DFT results

HSE06+D3 predicts that AlSSi (space group R-3m, #166) has a mean lattice thermal conductivity with one isotope of each element at 300 K by the Boltzmann equation in HSE06 of 29.14 W/(m K).
HSE06 gives CuLaOTe (space group P4/nmm, #129) (temperature: 300) a mean lattice thermal conductivity with one isotope of each element at 300 K by the Boltzmann equation in HSE06 of 1.51 W/(m K), a share of the heat-carrying phonons' scattering that is by four-phonon collisions at 300 K by the Boltzmann equation in HSE06 of 26.0 % and a free path beyond which half of the heat is carried at 300 K by the Boltzmann equation in HSE06 of 2.9 nm.
HSE06+D3 gives InSe3 (space group P1, #1) a mean lattice thermal conductivity with one isotope of each element at 300 K by the Boltzmann equation in HSE06 of 1.16 W/(m K).